We ran DFT-r2SCAN on Ti3O (space group P312) and found that its elastic stiffness constant C11 is 257 GPa, its elastic stiffness constant C12 is 140 GPa, its elastic stiffness constant C13 is 91.5 GPa, its elastic stiffness constant C33 is 339 GPa, its elastic stiffness constant C44 is 97.4 GPa and its elastic stiffness constant C15 is -33.8 GPa.
When tetragonal Ba2Ir2Ga5 (space group P4/mmm, #123) is calculated with DFT-r2SCAN, the elastic stiffness constant C11 is 197 GPa, the elastic stiffness constant C12 is 16.5 GPa, the elastic stiffness constant C13 is 18.5 GPa, the elastic stiffness constant C33 is 74.0 GPa, the elastic stiffness constant C44 is 13.3 GPa and the elastic stiffness constant C66 is 13.2 GPa.
When Ba(O2)3 (space group C2/c) is calculated with DFT-r2SCAN, the elastic stiffness constant C11 is 37.6 GPa, the elastic stiffness constant C12 is 17.6 GPa, the elastic stiffness constant C13 is 21.7 GPa, the elastic stiffness constant C22 is 26.4 GPa, the elastic stiffness constant C23 is 21.7 GPa and the elastic stiffness constant C33 is 51.6 GPa.
When NbRu5 (space group Cmmm) is calculated with DFT-r2SCAN, the elastic stiffness constant C44 is 173 GPa, the elastic stiffness constant C55 is 178 GPa and the elastic stiffness constant C66 is 165 GPa.